| formula | symmetry | system | theory | remark | result | expt. |
|---|---|---|---|---|---|---|
| amorphous InGaZnO4 (cooled at 3 K/ps) | - | Zn atom (bonded to 4 O; 3.47 Å from the defect) at an O vacancy (charge 0; the missing O was bonded to 1 Ga and 2 Zn; nearest metals Zn at 1.5 Å, Ga at 1.7 Å, Zn at 1.9 Å, Zn at 3.2 Å and Zn at 3.5 Å) | r2SCAN | not checked against measurements; a learned potential made the glass; with the core hole its sign may differ | Zn 1s binding energy shift without final-state effects, relative to the Zn average in the defect-free film 0.12 eV; defect-induced initial-state shift in the Zn 1s binding energy of the same atom -0.04 eV | - |
| initially clean Ge(100)-p(2×2) with buckled dimers after adsorption of 3.1 O atoms per nm² | - | removal of one surface atom as GeO(g), simulation cell with a 1.28 nm² cross-section parallel to the surface | rev-vdW-DF2//r2SCAN+rVV10 | not checked against measurements; a rebuilt layer, which a real surface needn't reach; an upper bound | removal energy of the most easily removed site found, with surface species providing any ligands 2.32 eV | - |
| the gas-phase reaction Ru(chd)(CO)2 + Si(OH)(NH2)3 → RuH(OSi(NH2)3)(chd)(CO)2 | - | second reactant: a molecular model of a silanol on nitride; surface modeled: silicon nitride; chd: 1,3-cyclohexadiene | ωB97M-V//ωB97X-D3(BJ) | not checked against measurements; the new group bends back onto the metal, which a surface may not allow | ΔH of reaction at 298 K -49.4 kJ/mol; Gibbs free energy change for the reaction at 100 °C and 1 bar 26.1 kJ/mol; Gibbs free energy change for the reaction at 200 °C and 1 bar 47.5 kJ/mol; Gibbs free energy change for the reaction at 300 °C and 1 bar 69.0 kJ/mol; Gibbs free energy change for the reaction at 400 °C and 1 bar 90.4 kJ/mol | - |
| InP3 | R-3m | r2SCAN structure | r2SCAN + SOC | - | product of bulk resistivity and electron mean free path for current along a, with constant mean free path 91.7 ×10⁻¹⁶ Ω m²; ρλ along the c axis at constant λ 88.8 ×10⁻¹⁶ Ω m²; resistivity scaling figure of merit ρλ (constant-λ approximation, from orientation-averaged σ) 90.7 ×10⁻¹⁶ Ω m² | - |
| bare Rh(111) | - | Cl atom (bonded to Si) of intact adsorbed SiCl2, coverage 1.01 per nm² | r2SCAN ΔSCF on r2SCAN+rVV10 geometries | not checked against measurements; at best metastable, as a reacted form is lower | Cl 2p3/2 binding energy shift relative to Cl bonded to Si in gas-phase SiCl₂ (work function of the adsorbate-free surface added) -2.16 eV; Cl 2p3/2 BE shift, initial-state part (adsorbate-free surface WF added, reference: Cl bonded to Si in gas-phase SiCl₂) 0.09 eV; final-state relaxation contribution to the Cl 2p3/2 chemical shift from chlorine bonded to silicon in the free SiCl₂ molecule, vacuum-referenced by adding the adsorbate-free surface's work function -2.25 eV | - |
| a-InGaZnO (In:Ga:Zn = 2:2:1) | - | O atom (bonded to 1 In, 1 Ga and 1 Zn at 1.80 to 2.09 Å) (the lower in coupling of 2 such), undefected host, quenched structure no. 4 | HSE06 on r2SCAN geometries | such values missed their lab check; a learned potential made the glass | oxygen-17 quadrupolar coupling C_Q 4.89 MHz | - |
| cubic Ir | #225 | substitutional Co on the Ir site at the (111) intrinsic stacking fault | r2SCAN | this method missed its lab check | Δγ per 1% of sites (dilute random solution estimate) -12.3 mJ/m² | - |
| Si(100)-(2×1), with one H on each dimer atom | - | etch step (*Si)2(*SiH)SiH + H2O(g) → (*Si)2SiH(OH) + *SiH2 (H2O breaking the Si-Si dimer bond), 1.18 nm² cell | transition-state theory on HSE06-D3(BJ)//r2SCAN+rVV10 | r2SCAN+rVV10 missed its lab check on barriers | log10 of the rate in s⁻¹ at which a free site reacts over the barrier with the gas at 1 Torr, 25 °C -16.7; log10 of the rate in s⁻¹ at which a free site reacts over the barrier with the gas at 1 Torr, 250 °C -8.3; log10 of the rate in s⁻¹ at which a free site reacts over the barrier with the gas at 1 Torr, 600 °C -3.8; common logarithm of the elementary-step rate constant in s⁻¹ at 25 °C, referenced to the adsorbed state -10.5; common logarithm of the elementary-step rate constant in s⁻¹ at 250 °C, referenced to the adsorbed state -1.1 | - |
| Mo(110) slab with a p(2×1) array of O adatoms in threefold-coordinated hollows (½ monolayer) | - | N atom (bonded to H, C and N; donating an H bond to O) of intact adsorbed 1,2,4-triazole, adsorption density 0.89 nm⁻² | PBEsol ΔSCF on r2SCAN+rVV10 geometries | not checked against measurements | core-level N 1s binding-energy shift (relative to N bonded to H, C and N in gaseous triazole, after adding the adsorbate-free surface's work function) -1.43 eV | - |
| BN | F-43m | S on N's site | HSE06 + a hydrogenic model with r2SCAN's band mass | the host's gap may be too narrow; this method missed its lab check | E(+/0) - E_VBM 5.68 eV; E_CBM - E(+/0) 0.11 eV | BN (cubic, F-43m): defect level below the conduction band = 0.32 eV (single crystal, for S, donor, activation energy) |
| amorphous Ta₂O₅ surface bearing 4.7 OH groups per nm² | - | reaction O-[C3H9Si]* + Ru(EtCp)2 → O-Ru(EtCp)* + [C3H9Si]EtCp (Ru(EtCp)2 = bis(ethylcyclopentadienyl)ruthenium) at a full inhibitor layer of (dimethylamino)trimethylsilane (bound by SiMe3(NMe2) + H* → SiC3H9* + C2H7N; 3.9 per nm²), less one molecule per cell,, cell footprint 1.27 nm² | ωB97M-V//r2SCAN+rVV10 | not checked against measurements; a higher saddle may lie on the way; from a constrained structure, not a true saddle; one patch of a glass that a learned potential made; the slab has a lower form | apparent activation energy relative to the separated reactants 2.29 eV | - |
| In-doped wurtzite Al₀.₈₃Sc₀.₁₇N with In on 4.17% of cation sites | - | zero pressure, one Al₃₈Sc₈In₂N₄₈ SQS, single-domain state | PBEsol | not checked against measurements | piezoelectric modulus e33 1.92 C m⁻²; piezoelectric modulus e31 -0.69 C m⁻²; piezoelectric modulus e15 -0.33 C m⁻²; piezoelectric modulus e31,f of a laterally clamped film -1.57 C m⁻² | - |
| bare Ru(0001) | - | Si atom (in C5H16NSi2; bonded to N and 3 C) of reacted SiMe3(NHSiMe3) (split into C5H16NSi2 (on Ru) and CH3 (on Ru)), coverage 0.99 per nm² | RPBE ΔSCF on r2SCAN+rVV10 geometries | not checked against measurements; other products may be lower | core-level Si 2p3/2 binding-energy shift (relative to Si bonded to N and 3 C in gaseous SiMe3(NHSiMe3), after adding the adsorbate-free surface's work function) -0.13 eV | - |
| Si(100)-(2×1) surface with two H per dimer (one on each atom) versus an amorphous SiO₂ surface with 4.1 OH sites per nm² | - | initial uptake of Si3H8 with no inhibitor, precursor gas at 10 Pa | transition-state theory on rev-vdW-DF2//r2SCAN+rVV10 (no better than guessing on published processes) | this method missed its lab check on sticking probabilities; first steps on ideal surfaces, not a film's selectivity; one patch of a glass that a learned potential made; the slab has a lower form; this approach missed its lab check on selectivity | log10 uptake rate ratio (H-terminated Si/SiO₂) at 400 °C -5.1; log10 uptake rate ratio (H-terminated Si/SiO₂) at 500 °C -4.2; log10 uptake rate ratio (H-terminated Si/SiO₂) at 600 °C -3.6 | - |
| ZrO₂:La,Al (P21/c monoclinic), La on 6.25% and Al on 6.25% of cation sites, compensating vacancies on 3.12% of O sites | - | stress-free, Zr₂₈La₂Al₂O₆₂ SQS supercell, one configuration | r2SCAN+rVV10 | - | average AIM (Bader) charge of La 2.14 e; average AIM (Bader) charge of Zr 2.67 e; average AIM (Bader) charge of Al 2.59 e; average AIM (Bader) charge of O -1.36 e | - |
| fluorosilicate glass (SiOF) with 7% F (modelled as Si36F8O68) | - | one N2 molecule | transition-state theory on rev-vdW-DF2 on r2SCAN+rVV10 geometries | not checked against measurements; the glass is a bond-switching model; uncertain by an order of magnitude or more; a real film may be far more permeable | log10 permeability in mol/(m s Pa) at 25 °C (dilute-gas limit, median of 5 cells) -26.1; log10 permeability in mol/(m s Pa) at 200 °C (dilute-gas limit, median of 5 cells) -21.9; log10 permeability in mol/(m s Pa) at 400 °C (dilute-gas limit, median of 5 cells) -19.7; log10 permeability in mol/(m s Pa) at 900 °C (dilute-gas limit, median of 5 cells) -17.4 | - |
| amorphous In-Ga-Zn oxide (In:Ga:Zn = 3:2:1) | - | Ga atom (bonded to 4 O; to 5 O without the defect; 2.35 Å from the defect) at an O vacancy (charge 0; the missing O was bonded to 2 In and 1 Ga; nearest metals In at 1.7 Å, In at 1.8 Å, Ga at 2.4 Å, In at 3.0 Å and Ga at 3.4 Å) | LAK on r2SCAN geometries | such values missed their lab check; a learned potential made the glass | C_Q (e²qQ/h) of ⁷¹Ga -12.5 MHz | - |
| carbon substituting for silicon with added hydrogen close to the interface of SiO₂ with the (0001) and (000-1) faces of 4H-SiC | - | 3.2 Å inside 4H-SiC from interface 1, SiO₂/4H-SiC on the (0001) Si face | HSE06 | one site in one model; not checked against measurements | binding energy (positive if bound) relative to interstitial H 7.0 Å into the 4H-SiC (Fermi level at the CBM of 4H-SiC) 1.80 eV | - |
| a-In-Ga-O (cation ratio In:Ga = 1:2) | - | Ga atom (neighbours O at 1.83, 1.85, 1.94 and 2.15 Å; H at 1.67 Å; nearest metal Ga at 2.90 Å; 1.64 Å from the defect) at an O vacancy holding two H (charge 0; as two H on metals; the missing O was bonded to 4 Ga; nearest metals Ga at 1.6 Å, Ga at 2.1 Å, Ga at 2.3 Å, Ga at 2.3 Å and Ga at 3.2 Å) | LAK on r2SCAN geometries | such values missed their lab check; a learned potential made the glass | C_Q (e²qQ/h) of ⁷¹Ga -23.7 MHz; η (EFG) 0.35 | - |
| a-Ga-Zn-O (cation ratio Ga:Zn = 1:1) | - | Ga atom (bonded to 4 O; 3.30 Å from the defect) (the higher in coupling of 2 such) at an O vacancy (charge 0; the missing O was bonded to 1 Ga and 3 Zn; nearest metals Zn at 1.5 Å, Ga at 1.7 Å, Zn at 1.8 Å, Zn at 2.5 Å and Ga at 3.3 Å) | r2SCAN | such values missed their lab check; a learned potential made the glass; the sign means little, as η is near 1 | C_Q (e²qQ/h) of ⁷¹Ga -20.0 MHz; η (EFG) 0.97 | - |
| cubic GaSb | #216 | substitutional Ge on the Ga site at the (111) intrinsic stacking fault, net charge +1 e | r2SCAN | not checked against measurements | dopant segregation energy at the site closest to the fault plane, taken from the side of the polar fault with the lower dopant energy, negative values meaning segregation is favored -0.003 eV; dopant segregation energy at the most favorable site near the fault, taken from the side of the polar fault with the lower dopant energy, negative values meaning segregation is favored -0.004 eV | - |
| chlorine-on-oxygen substitutional defect in amorphous indium-gallium-zinc oxide (In:Ga:Zn molar ratio of 1:1:4) | - | mean across sites, E_F at CBM, reservoirs ½Cl₂ and ½O₂ | HSE06 | a learned potential made the glass; not checked against measurements; some of its traps are shallow in r2SCAN, and may ionise in a larger cell | energy required to form the defect in charge state -1 2.81 eV | - |
| a-In-Ga-O (cation ratio In:Ga = 3:1) | - | O atom (bonded to 2 In and 1 Ga; 2.80 Å from the defect) at interstitial H (charge -1; as H on metal; nearest metals In at 1.8 Å, In at 2.0 Å, Ga at 2.8 Å, In at 3.0 Å and Ga at 3.7 Å) | r2SCAN | such values missed their lab check; a learned potential made the glass; usually not the lowest form at this charge | oxygen-17 quadrupolar coupling C_Q 4.64 MHz; η (EFG) 0.68 | - |
| MeSH adsorbed on bare cubic TaN(100), distorted | - | coverage 0.65 per nm², intact | rev-vdW-DF2 | the same calculation in r2SCAN+rVV10 missed its lab check; the thin slab distorts; the surface is metastable, as it has a lower form | E_ad (negative values indicate attraction to the surface) -1.05 eV | - |